Simulation summary

trigonal ordered W0.5Mo0.5N (P3m1), V_Mo× center (site 1 of 2), pure-element reservoirs, 32-atom supercell
functional: GGA-PBEsol
remark: doubtful: it includes the strain energy of another functional's geometry
E_f: 0.9 eV

orthorhombic magnesium zinc oxide MgZn2O3 (Pmm2), V_O× center (site 2 of 4), pure-element reservoirs, 24-atom supercell
functional: r²SCAN
E_f: 4.6 eV

rhombohedral RhPt intermetallic (R-3m), V_Rh× center, supercell of 32 atoms, under platinum-rich conditions
functional: SevenNet-l3i5 (machine-learned potential)
E_f: 0.7 eV

hexagonal ordered Be5Hf0.5Zr0.5 (P6/mmm), Hf_Be× center (site 2 of 3), pure-element reservoirs, 36-atom supercell
functional: PET-OMAD-S (machine-learned potential)
E_f: 4.0 eV

trigonal Mo1 Se2 Te2 Ti1 (P3m1), Te_Se× center (next to 3 Mo), pure-element reservoirs, 24-atom supercell
functional: PET-OMat-S (machine-learned potential)
remark: doubtful: it includes the strain energy of another functional's geometry
E_f: 0.5 eV

trigonal C1 Si4 Sn1 (P3m1), V_Si× center (next to 3 C and 1 Si), -1.6% biaxial epitaxial strain on (0001) (ordered-phase indexing), 24-atom simulation cell, elemental phases as reference
functional: PET-OMat-S (machine-learned potential)
E_f: -1.0 eV

dhcp silver, V_Ag× center (site 1 of 2), pure-element reservoirs, 36-atom supercell
functional: SCC-DFTB (tight binding)
E_f: 1.3 eV

hexagonal tungsten molybdenum nitride W2MoN3 (P-6m2), B_i× center, pure-element reservoirs, 24-atom supercell
functional: PET-MAD-S 1.6 (machine-learned potential)
E_f: 1.8 eV

tetragonal Re1 S1 Te1 (I-4m2), V_S× center, pure-element reservoirs, 24-atom supercell
functional: SevenNet-0+D3(BJ) (machine-learned potential)
E_f: 2.3 eV

rhombohedral Al1 As1 In1 Sb1 (R3m), Al_In× center, pure-element reservoirs, 28-atom supercell
functional: PET-OMat-S+D3(BJ) (machine-learned potential)
E_f: -0.2 eV

rhombohedral Mo1 S3 Se1 W1 (R3m), V_Se× center, pure-element reservoirs, 24-atom supercell
functional: rev-vdW-DF2
E_f: 2.6 eV

Li5Bi (R32), neutral Bi vacancy, 24-atom cell, Bi-rich
functional: SCAN
E_f: 2.7 eV